Calculated properties

When a Zn atom (bonded to 4 O; 3.96 Å from the defect) at an O vacancy (charge +2; the missing O was bonded to 1 In, 1 Ga and 2 Zn; nearest metals Zn at 1.8 Å, Zn at 1.8 Å, Ga at 2.7 Å, In at 3.0 Å and Zn at 3.0 Å) in InGaZnO₄ quenched into the amorphous state at 3 K ps⁻¹ is calculated with r2SCAN (remark: such values missed their lab check; a learned potential made the glass; includes a lasting rearrangement of the glass), the quadrupole coupling C_Q of ⁶⁷Zn is 22.7 MHz and the field-gradient asymmetry η is 0.57.